hydroxylated (001) face of monoclinic-phase ZrO2 bearing 7.5 bridging OH groups per square nanometer, C atom (in C6H16HfN2; bonded to 3 H and C; C-C 1.52 Å) of the adsorbed product of the step O-H* + O-Hf(NEtMe)3* → (O)2Hf(NEtMe)2* + HNEtMe (earlier: Hf(NEtMe)4 binds at O-H and loses NEtMe as HNEtMe), coverage = 0.93/nm2 | HSE06 ΔSCF on r2SCAN+rVV10 geometries (remark: not checked against measurements; the product may have lower forms) | C 1s core-level shift vs. C bound to 3 H and another C in gas-phase TEMAH 0.06 eV
amorphous form of Ga2O3, O atom (bonded to 3 Ga; 3.92 Å from the defect) at an O vacancy (charge 0; the missing O was bonded to 3 Ga; nearest metals Ga at 2.1 Å, Ga at 2.1 Å, Ga at 2.3 Å, Ga at 3.0 Å and Ga at 3.2 Å) | DFT-r2SCAN (remark: not checked against measurements; a learned potential made the glass; with the core hole its sign may differ) | ΔEB(O 1s, initial state) with respect to the pristine-film O average 0.60 eV | change in the atom's initial-state O 1s binding energy on introducing the defect 0.50 eV
the reaction CH3CH2I* → CH3CHI* + H* on Ir(111) precovered with 1.9 (Cp) per nm², 1.61 nm² cell | harmonic transition-state theory on optB88-vdW//rev-vdW-DF2 (remark: the same calculation in rev-vdW-DF2 missed its lab check on clean surfaces' barriers; the layer has a lower arrangement that the search missed; any barrier to entering the layer is left out; further bonds break past the saddle) | log10 γ (reaction probability per gas-phase collision with the surface, no blocking by the layer, 300 °C) -5.0
reaction Mo((CH3)3CN)2(N(CH3)2)2* → Mo(CH3C(CH2)(CH3)N)((CH3)3CN)(N(CH3)2)2* + H* on Si-terminated tetragonal MoSi2(112) precovered with 4.8 Cl per nm², supercell area of 1.65 nm² | RPBE//rev-vdW-DF2 (remark: the surface itself rearranges; the layer rearranges into a higher form than its reference, and a lower one may exist; the reactant is unbound in this method, so this means little) | activation barrier relative to the adsorbed reactant 2.50 eV
amorphous 1:4:1 indium-gallium-zinc oxide, H atom (neighbours Zn at 1.78 Å (which has 3 O), In at 1.87 Å (5 O); nearest O at 2.52 and 2.56 Å) at interstitial H (charge -1; as H on metal; nearest metals Zn at 1.8 Å, In at 1.9 Å, Ga at 2.9 Å, Zn at 2.9 Å and In at 3.1 Å) | LAK on r2SCAN geometries (remark: such values missed their lab check, which had only other elements; a learned potential made the glass; usually not the lowest form at this charge; the sign means little, as η is near 1) | electric quadrupole coupling constant C_Q of the ²H nucleus 0.038 MHz | quadrupolar asymmetry parameter ηQ 0.89
reaction TaCl5* + Al* → TaCl4* + AlCl* on Al-terminated Al3Ta(110) precovered with 17.2 Al per nm², supercell area of 1.4 nm² | harmonic transition-state theory on RPBE//rev-vdW-DF2 (remark: an adsorbed state may be short-lived; may be too fast, as any rise to the separated fragments isn't counted) | log10 of the forward rate coefficient in s⁻¹ per surface site at 200 °C, for unit coverages of the reactants 11.8 | log10 of the forward rate coefficient in s⁻¹ per surface site at 300 °C, for unit coverages of the reactants 12.1 | log10 of the forward rate coefficient in s⁻¹ per surface site at 400 °C, for unit coverages of the reactants 12.4
zero-bias junction of FE Hf0.5Zr0.5O2(001) (Pca2_1) with Ti-terminated TiN(111) on both sides, 8 cation planes thick, ordered alloy, rock-salt TiN strained to fit the film, abrupt single-domain model, polarization counted from cubic fluorite, with W in place of the metal of the electrode's first plane at its top interface, polarized toward the top interface, at the interface that the polarization points toward | r2SCAN+rVV10 (remark: not checked against measurements) | areal density of Hf(film)–W(electrode) contacts 12.6 per nm² | shortest contact distance between film Hf and electrode W atoms 2.84 angstrom | mean interfacial bond length between film Hf and electrode W 3.21 angstrom
attack of the HO2⁻ anion on the Si-N bond of the silicon nitride model cluster Si(NH2)F2-NHSiH3 in aqueous solution, cleaving it with the O-O bond of the anion preserved, 3 additional explicit water molecules, 1 M etchant, associative mechanism | DLPNO-CCSD(T)/CBS//B3LYP-D4 plus ωB97M-V/SMD solvation (remark: this method missed its lab check; the change with temperature is unreliable; ωB97M-V's Si-N barriers are far below those from measured etch rates) | log10 of the Eyring rate constant per bond (s⁻¹) at 80 °C and 1 M etchant 6.2
NiCl on the Ni/Si-terminated (111) surface of NiSi at an initial Cl coverage of 6.9 atoms nm⁻², supercell area of 1.16 nm² | optB88-vdW//rev-vdW-DF2 (remark: the same calculation in rev-vdW-DF2 missed its lab check on clean surfaces; the layer rearranges into a higher form than its reference, and a lower one may exist) | formation energy relative to Ni(s), HCl(g) and H2(g) -0.85 eV | ΔE_ads relative to the clean surface (positive = weaker adsorption) 1.06 eV
amorphous InGaZnO4 with 6.9 OH per nm², surface Ga atom (bonded to 3 O, and to N of the adsorbate; 1.1 Å below the adsorbate-free surface's top heavy atom) beside the adsorbed product of the step O-Hf(NEtMe)3* + H2O → O-Hf(NEtMe)2(OH)* + HNEtMe (earlier: Hf(NEtMe)4 binds at O-H and loses NEtMe as HNEtMe), coverage 0.86 per nm² | r2SCAN ΔSCF on r2SCAN+rVV10 geometries (remark: its lab check passed, but had no case like this; one small patch, and a learned potential made the glass; the surface is metastable, as it has a lower form; its calibration, in a metal, may not carry over; the product may have lower forms) | binding energy Eb of the gallium 2p3/2 level with respect to the vacuum level of the surface without adsorbates (calibrated to one measured line) 1121.91 eV
the gas-phase dissociative electron attachment e⁻ + AlMe2(Me-amd) → AlMe(Me-amd) + CH3⁻, Me-amd: N,N'-dimethylacetamidinato | CCSD(T)//ωB97X-D3(BJ) (remark: not checked against measurements) | minimum energy thermochemically required for the reaction at 0 K 3.59 eV
surface reaction CH3OH_ads → CH3_ads + OH_ads on Mo(110) with a Cl precoverage of 8.9 × 10¹⁴ atoms/cm², supercell area of 1.12 nm² | harmonic transition-state theory on r2SCAN+rVV10//rev-vdW-DF2 (remark: the same calculation in rev-vdW-DF2 missed its lab check on clean surfaces' barriers; the layer rearranges into a higher form than its reference, and a lower one may exist) | log₁₀ of the forward rate constant kf (s⁻¹) at 200 °C -3.7 | log₁₀ of the forward rate constant kf (s⁻¹) at 300 °C -1.1 | log₁₀ of the forward rate constant kf (s⁻¹) at 400 °C 0.7 | log10(k_rev/s⁻¹) at 300 °C, per site at unit coverages -3.6 | log10 γ (reaction probability per gas-phase collision with the surface, no blocking by the layer, 300 °C) -13.7
amorphous silicon oxycarbide with 9% C and no H (modelled as Si42C10O64), reaction Si-O + CH3OH → Si-OCH3 + H-O of one molecule with one Si-O bond, at one 1.67 Å bond picked as typical, with the attacked Si bonded to 3 O and 1 C, and the leaving O to 2 Si at an angle of 131° to the bond, in the product | r2SCAN+rVV10 (remark: the glass is a bond-switching model) | Si–O distance (attacked atom to leaving atom) 3.85 angstrom | distance from the molecule-derived O to the attacked Si site 1.63 angstrom | r(O_mol···H_transferred) 1.70 angstrom | distance between the leaving O and the transferred H 0.97 angstrom
bare rutile GeO2(110), ordered monolayer of the alcohol C4H10O (R-OH → RO* + H*, R = butyl, H* on a surface anion), 4.2 molecules per nm², 3 per cell | BEEF-vdW on rev-vdW-DF2 geometries (remark: this kind of calculation missed its lab check; sensitive to the slab's thickness; such changes were mostly too negative; protons moved, so the layer isn't quite the equation's product) | coating-induced vacuum level shift without band bending -2.18 eV
the aqueous cleavage of the Hf-O bond of Hf(OH)3-OHf(OH)3 (a cluster model of HfO2) by acid hydrolysis with H3O⁺, 4 further explicit waters, etchant at 1 mol/L, hydrolysis | ωB97M-V/SMD//B3LYP-D4 (remark: this method missed its lab check; the metal has fewer neighbors than in many solids, so may react far more easily than its film; the metal may hold too few waters; ωB97M-V's barriers on metals are below measured ones; forms with a further bridge, which can be much lower, were left out) | gas-phase electronic component of the free-energy barrier at 25 °C 76.9 kJ mol⁻¹ | continuum solvation correction ΔΔG_solv to the free-energy barrier at 25 °C -14.2 kJ mol⁻¹ | ΔZPE‡ at 25 °C -3.5 kJ mol⁻¹ | thermal enthalpy part of the Gibbs energy barrier at 25 °C -1.8 kJ mol⁻¹ | contribution of the entropy of activation to ΔG‡ at 25 °C (−TΔS‡) 2.9 kJ mol⁻¹
gaseous WHEt5, name: pentaethylhydridotungsten | binary-encounter-Bethe (BEB) theory on Hartree-Fock orbitals with an ωB97M-V threshold (remark: not checked against measurements) | total electron impact ionisation cross-section at 10 eV 0.317 Å² | total electron impact ionisation cross-section at 12 eV 1.38 Å² | total electron impact ionisation cross-section at 15 eV 4.45 Å² | total electron impact ionisation cross-section at 20 eV 12.1 Å² | total electron impact ionisation cross-section at 30 eV 23.2 Å² | total electron impact ionisation cross-section at 50 eV 32.1 Å²